First-principles data

We ran vdW-DF2 on Pd4Pt2Ge3 (Amm2) and found that its density of states within about 0.4 eV of the Fermi level is 0.318 states/eV per atom. When a neutral Pt_Ge center in CaPt4Ge2 (P4_2/mnm, tetragonal) (28-atom simulation cell) is calculated with HSE06, the density of states within about 0.4 eV of the Fermi level is 0.326 states/eV per atom. We ran rev-vdW-DF2 on TaW3S2Se6 (Pmm2, orthorhombic) and found that its density of states within about 0.4 eV of the Fermi level is 0.326 states/eV per atom. We ran HSE06 on a neutral v_C center in TiCrC (R3m, rhombohedral) (36-atom simulation cell) and found that its density of states within about 0.4 eV of the Fermi level is 0.500 states/eV per atom.